{"compound": "Si-N bond breaking by H2O (H3PO4-assisted, aqueous, Si3N4 cluster model Si(NHSiH3)2F-NHSiH3)", "system": "explicit solvation by 3 further H2O, 1 mol dm⁻³ etchant, by an associative mechanism", "method": "LC-ωPBE-D3(BJ)/SMD//B3LYP-D4", "remark": "this method missed its lab check", "Gibbs energy of the seventh transition state relative to the separated reactants (H transfer, 25 °C) [kJ/mol]": 9.0, "ΔG(INT7) vs. separated reactants (adduct, 25 °C) [kJ mol⁻¹]": 9.1, "Gibbs energy of the eighth transition state relative to the separated reactants (Si-N breaks, 25 °C) [kJ/mol]": 25.2, "Gibbs energy ΔG of the post-reactive complex relative to the reactants at infinite separation (25 °C) [kJ mol⁻¹]": -25.3}
{"compound": "H3O⁺-assisted hydrolysis of Si(NH2)3–N(CH3)SiH3 (a cluster mimicking SiCN) at the Si–N bond in water", "system": "explicit solvation by 3 further H2O, 1 mol dm⁻³ etchant, by an associative mechanism", "method": "ωB97M-V/C-PCM//B3LYP-D4", "remark": "this method missed its lab check", "Gibbs energy of the seventh transition state relative to the separated reactants (Si-N breaks, 25 °C) [kJ/mol]": -57.5, "Gibbs energy ΔG of the post-reactive complex relative to the reactants at infinite separation (25 °C) [kJ mol⁻¹]": -142.5}